{"formula": "palladium(II) selenite", "sg": "#12", "case": "isolated sheet, 2 layers", "xc": "rVV10", "electron effective mass [electron masses]": 1.09}
{"formula": "DyNbO4", "sg": "C2/c", "xc": "HSE", "remark": "doubtful", "electron effective mass [electron masses]": 1.42}
{"formula": "RhPCl2", "sg": "P3m1", "xc": "optB86b-vdW", "electron effective mass [electron masses]": 0.64}
{"formula": "ordered HfS₁.₅Se₀.₅", "sg": "#6", "case": "isolated sheet, 2 layers", "xc": "r2SCAN+D3(BJ)", "remark": "doubtful", "electron effective mass [electron masses]": 0.45}
{"formula": "Te₄O₆Cl₃F", "sg": "#1", "xc": "r2SCAN+D3(BJ)", "electron effective mass [electron masses]": 0.69}
{"formula": "CsRb₃Cd₂Pb₂ intermetallic", "sg": "#6", "xc": "EV93", "electron effective mass [electron masses]": 0.22}
{"formula": "TlAsTe₂", "sg": "#160", "xc": "r2SCAN+rVV10", "electron effective mass [electron masses]": 0.18}
{"formula": "Cs₂K₄IBr₅", "sg": "#65", "xc": "MS-PBEl", "electron effective mass [electron masses]": 0.42}
{"formula": "Cu₃AgCd₂Si₂Te₈", "sg": "#5", "xc": "r²SCAN", "electron effective mass [electron masses]": 0.09}
{"formula": "GaAl₃P₂Sb₂", "sg": "#8", "xc": "WC", "remark": "doubtful", "electron effective mass [electron masses]": 0.16}
{"formula": "magnesium monosulfide", "sg": "#36", "xc": "TASK", "electron effective mass [electron masses]": 0.32}
{"formula": "Cu₂CdSiSSe₃", "sg": "#8", "xc": "GGA-PBEsol", "electron effective mass [electron masses]": 0.09}
{"formula": "SrAg2Te2", "sg": "I4/mmm", "xc": "HISS", "electron effective mass [electron masses]": 0.23}
{"formula": "LiCuZnHfS₄", "sg": "#16", "xc": "DFT-LDA", "electron effective mass [electron masses]": 0.49}
{"formula": "Ga2SeS", "sg": "P2/m", "case": "sheet, 2 layers", "xc": "HISS", "remark": "doubtful: the result may have an error that comes from the set-up or the analysis", "electron effective mass [electron masses]": 0.28}
{"formula": "FrAgS (francium silver sulfide)", "sg": "#63", "xc": "r²SCAN", "electron effective mass [electron masses]": 0.38}